Simulation summary

Compound; System; Theory; Remark; Effective coordination number in cation layer 1 (counted from the polarization's positive face); Effective coordination number in cation layer 2 (counted from the polarization's positive face); Effective coordination number in cation layer 3 (counted from the polarization's positive face); Effective coordination number in cation layer 4 (counted from the polarization's positive face); Effective coordination number in cation layer 5 (counted from the polarization's positive face); Effective coordination number in cation layer 6 (counted from the polarization's positive face)
free-standing (011) slab of polar orthorhombic (Pca21) ZrO2 with 8 cation layers; polar direction c, 38 Å² surface cell with 1 F⁻ attached to the positive face and 1 O exchanged for F on the negative face; r²SCAN+rVV10; not checked against measurements; 5.5; 6.5; 6.8; 6.7; 6.7; 6.6